DFT results

According to hybrid DFT (HSE06), Rb2MgO2 (space group Ibam, orthorhombic) has an electron effective mass m* of 0.35 m₀.

According to DFT (r2SCAN), Mg2SnSiO6 (space group R3, rhombohedral) has an electron effective mass m* of 0.40 m₀.